Simulation summary

Compound & Space group & Method & Paramagnet's gap by DMFT [eV] & Mass enhancement by DMFT & Electronic heat capacity coefficient γ by DMFT, per formula unit [mJ/(mol K²)] & Largest instantaneous local moment along one axis by DMFT [μB] & Paramagnet's largest lasting local moment along one axis by DMFT [μB] \\
\hline
Co-Ru compound CoRu₃ & P3̄m1 & PBEsol+DMFT at 600 K with a fixed double counting, paramagnetic & 0.0 & 1.75 & 21.2 & 1.66 & 0.75 \\